Task: estimate the DFT (PBEsol) result for La2S2HF (P-6m2).
Answer: single-crystal elastic constant C33 120.0 GPa, single-crystal elastic constant C44 53.00 GPa, highest Γ-point phonon frequency of the simulation cell 1013 cm^-1, ν_H 0.261, isotropic aggregate V_P 5.389 km/s and transverse elastic wave velocity in the polycrystal 3.064 km/s

Q: What does PET-MAD-S 1.6 (machine-learned potential) give for GaAl2N3 (P31m)?
A: The volume is 10.7 Å³/atom.